First-principles data

- C on O's site with added F near the interface of amorphous SiO2 on amorphous InGaZnO4 (model 2), 1.9 Å into the amorphous InGaZnO4 from interface 1: r2SCAN (remark: one site in one model; one charge is only metastable; the glass itself may hold the carrier; includes a wider rearrangement of the stack; its depth differs with its charge; the same calculation in HSE06 missed its lab check) transition level above valence band of amorphous InGaZnO4 (+3/+2) 2.31 eV